DFT results

At the HSE06 level, perovskite CrSmO3 (remark: 4f levels left out) shows a calculated Eg^dir of 4.50 eV.
According to PBE0, Zn2CaP2 in P-3m1, #164 (on the r2SCAN structure) has a calculated Eg^dir of 2.57 eV.